DFT results

- bare Ru(0001), surface Ru atom (bonded to 9 Ru, and to Ru of the adsorbate; level with the adsorbate-free surface's top heavy atom) beside intact adsorbed RuO4, coverage 0.99 per nm²: r2SCAN ΔSCF on r2SCAN+rVV10 geometries (remark: its lab check passed, but had no case like this; partly dissociated, with a bond stretched by over 18%; at best metastable, as a reacted form is lower) Ru 3d5/2 BE (vs. E_F, one-point calibration to experiment) 279.62 eV, XPS chemical shift of Ru 3d5/2 from the substrate component -0.37 eV, Ru 3d5/2 BE shift from the substrate line (initial-state part only) -0.38 eV, core-hole screening contribution to the Ru 3d5/2 BE shift relative to the substrate signal 0.01 eV